Calculations on v(V)⁰ in VMoC in P3m1 (27-atom simulation cell, with respect to the elemental phases) with PBEsol yield a ΔEf of 4.40 eV.

With PBEsol, we obtain for V(Ni)⁰ (next to 4 Fe, 4 Ni, 2 Pd and 2 Pt) in Fe₃Pt₄PdNi₄ in Pm (24-atom simulation cell, with respect to the elemental phases) a ΔEf of 1.71 eV.

With r2SCAN+SOC, we obtain for V(Hf)⁰ in HfZrTiTe₆ in P3m1 (36-atom simulation cell, with respect to the elemental phases) (remark: doubtful: it includes the strain energy of another functional's geometry) a ΔEf of 4.63 eV.

With MACE-MPA-0 (machine-learned potential), we obtain for a neutral Pt vacancy (site 3 of 5) in TiPt12In3 in P4/mmm (32-atom cell, from the pure elements) a ΔEf of 1.15 eV.

Calculations on Ga(P)⁰ in Ga₃AlPAs₃ in P3m1 (32-atom simulation cell, with respect to the elemental phases) with LDA (remark: doubtful) yield a ΔEf of 1.96 eV.

Calculations on Ga(P)⁰ (site 2 of 5) in In₃Ga₄P₅As₂ in Cm (42-atom simulation cell, with respect to the elemental phases) with r2SCAN (remark: doubtful) yield a ΔEf of 2.31 eV.

With r2SCAN+rVV10, we obtain for a neutral Pd vacancy in Co3PdNi3 in R3 (28-atom cell, from the pure elements) (remark: doubtful: it includes the strain energy of another functional's geometry) a ΔEf of 1.86 eV.

Calculations on a neutral Si-on-W antisite (15-fold site) in W9NiSi6 in C2 (32-atom cell, from the pure elements) with HSE06 (remark: doubtful: it includes the strain energy of another functional's geometry) yield a ΔEf of 1.31 eV.

With HSE06, we obtain for a neutral C-on-Si antisite (next to 3 C) in Si3C in P-3m1 (32-atom cell, Si-rich) (remark: doubtful: it includes the strain energy of another functional's geometry) a ΔEf of 4.05 eV.

With SOGGA, we obtain for V(Co)⁰ (site 1 of 3) in Ti₆TaCo₅ in Immm (24-atom simulation cell, with respect to the elemental phases) (remark: doubtful: it includes the strain energy of another functional's geometry) a ΔEf of 2.04 eV.

Calculations on V(Pt)⁰ (next to 4 Mg, 4 Pt and 4 Zr) in Mg₂ZrPt₃ in P4/mmm (24-atom simulation cell, with respect to the elemental phases) with HSE06 (remark: doubtful: it includes the strain energy of another functional's geometry) yield a ΔEf of 2.69 eV.

With AM05, we obtain for As(In)⁰ (next to 1 As and 3 P) in In₂GaP₂As in Cm (36-atom simulation cell, with respect to the elemental phases) (remark: doubtful: it includes the strain energy of another functional's geometry) a ΔEf of 1.85 eV.